DFT results

| crystal | symmetry | system | method | result |
|---|---|---|---|---|
| InAl₂BAs₄(112̄0) surface | #160 | 7.9 Å slab | r2SCAN meta-GGA | average nearest-neighbor distance ⟨d_NN⟩ 2.311 angstrom; extent of the slab's atomic coordinates along the surface normal 6.904 angstrom; minimum interatomic distance 2.034 angstrom |
| TiNbAlN | P-6m2 | (11-20) surface, 6.0 Å film | DFT (PBEsol) | E_vac − E_F 3.53 eV |